An O atom (bonded to 1 In and 3 Zn; 3.98 Å from the defect) at an O vacancy holding two H (charge +2; as one H on metal and a hydroxyl; the missing O was bonded to 2 Ga and 1 Zn; nearest metals Ga at 1.8 Å, Ga at 1.9 Å, Zn at 2.6 Å, Zn at 3.2 Å and Ga at 3.4 Å) in a-InGaZnO (In:Ga:Zn = 1:3:6) was studied in LAK on r2SCAN geometries (remark: such values missed their lab check; a learned potential made the glass), where its quadrupole coupling C_Q of ¹⁷O equals 2.06 MHz.
An O atom (bonded to 3 In and 1 Zn; 2.52 Å from the defect) at an O vacancy holding one H (charge -1; as H on metal; the missing O was bonded to 4 In; nearest metals In at 1.6 Å, In at 2.0 Å, In at 2.3 Å, In at 2.7 Å and In at 3.8 Å) in a-InGaZnO (In:Ga:Zn = 4:1:1) was studied in r²SCAN (remark: such values missed their lab check; a learned potential made the glass; it may ionize in a larger cell; metals trap two of the electrons, and in HSE06 such forms are almost never as stable as charge +1), where its quadrupole coupling C_Q of ¹⁷O equals 3.33 MHz and its field-gradient asymmetry η equals 0.34.
Within r²SCAN, an O atom (bonded to 4 In; 3.90 Å from the defect) at interstitial H (charge -1; as a hydroxyl; nearest metals In at 2.5 Å, In at 2.5 Å, In at 2.6 Å, In at 2.8 Å and In at 3.2 Å) in amorphous In-Ga-O with In:Ga = 3:1 (remark: such values missed their lab check; a learned potential made the glass; metals trap two of the electrons, and in HSE06 such forms are almost never as stable as charge +1; includes a lasting rearrangement of the glass) is found to have a quadrupole coupling C_Q of ¹⁷O of 2.06 MHz and a field-gradient asymmetry η of 0.73.
An O atom (bonded to 3 In and 1 Zn at 1.96 to 2.30 Å) in amorphous In-Zn-O with In:Zn = 2:1 (non-defective cell, melt-quench realization 5) was studied in r2SCAN with semicore states (remark: such values missed their lab check; a learned potential made the glass; the sign means little, as η is near 1), where its quadrupole coupling C_Q of ¹⁷O equals 1.71 MHz.
Within LAK on r2SCAN geometries, an O atom (bonded to 1 Ga and 2 Zn; 3.37 Å from the defect) at an O vacancy (charge +2; the missing O was bonded to 1 In and 3 Zn; nearest metals Zn at 2.2 Å, In at 2.3 Å, Zn at 2.3 Å, Zn at 2.9 Å and Zn at 3.7 Å) in a-InGaZnO (In:Ga:Zn = 5:1:6) (remark: such values missed their lab check; a learned potential made the glass; includes a lasting rearrangement of the glass) is found to have a quadrupole coupling C_Q of ¹⁷O of 4.76 MHz.
An O atom (bonded to 2 Ga and 1 Zn; 3.50 Å from the defect) at an O vacancy holding two H (charge 0; as two H on metals; the missing O was bonded to 3 In and 1 Ga; nearest metals Ga at 1.9 Å, In at 2.3 Å, In at 2.4 Å, In at 2.8 Å and Zn at 3.3 Å) in a-InGaZnO4 (low density, 5.53 g/cc) was studied in LAK on r2SCAN geometries (remark: such values missed their lab check; a learned potential made the glass; includes a lasting rearrangement of the glass), where its quadrupole coupling C_Q of ¹⁷O equals 4.52 MHz.
An O atom (bonded to 2 In and 1 Ga at 1.81 to 2.20 Å) in amorphous In-Ga oxide (In:Ga = 2:1) (defect-free, quenched sample 5) was studied in r2SCAN with semicore states (remark: such values missed their lab check; a learned potential made the glass), where its quadrupole coupling C_Q of ¹⁷O equals 5.48 MHz.
An O atom (bonded to 4 Zn; 3.08 Å from the defect) at interstitial H (charge +1; as a hydroxyl; nearest metals Zn at 2.4 Å, Zn at 2.5 Å, In at 2.6 Å, In at 2.9 Å and Zn at 2.9 Å) in amorphous In-Zn-O with In:Zn = 1:3 was studied in HSE06 on r2SCAN geometries (remark: such values missed their lab check; a learned potential made the glass; includes a lasting rearrangement of the glass; the sign means little, as η is near 1), where its quadrupole coupling C_Q of ¹⁷O equals 1.55 MHz.